| formula | system | theory | remark | segregation energy relative to the film center (negative if favorable) [eV per Gd] |
|---|---|---|---|---|
| a free-standing (111) film of 6 cation layers cut from monoclinic (P21/c) Hf0.5Zr0.5O2 | Hf and Zr in alternate planes, bare, doped with 2 Gd for Hf and 1 O vacancy per 49 Å² cell, dopants in the second cation layer | PBEsol on r²SCAN+rVV10 geometries | the same calculation in r2SCAN+rVV10 missed its lab check | -0.584 |
| free-standing (010) slab of polar orthorhombic (Pca21) ZrO<sub>2</sub> with 6 cation layers | polar axis [001], bare (2×1) slab, 2 Gd on Zr sites and 1 oxygen vacancy per 54 Å², dopants in the topmost cation layer | LDA on r²SCAN+rVV10 geometries | the same calculation in r2SCAN+rVV10 missed its lab check; the doped film is only metastable with the dopants in the middle; includes a rearrangement of a face with the dopants in the middle | 0.064 |
| freestanding anatase-phase (I41/amd) TiO<sub>2</sub> nanosheet with (101) faces and 6 cation layers | 2×1, no adsorbates, 2 Gd_Ti + 1 V_O / 39 Å², dopants in the outermost cation layer | LDA on r²SCAN+rVV10 geometries | the same calculation in r2SCAN+rVV10 missed its lab check | -0.387 |